Within RPBE, migration of the rhodium vacancy along the Σ3 (112)/[11̄0] symmetrical tilt boundary in RhAl with the CsCl structure (remark: not checked against measurements) is found to have an energy change on moving the defect from bulk RhAl to the boundary (negative if energetically favourable) of -0.02 eV.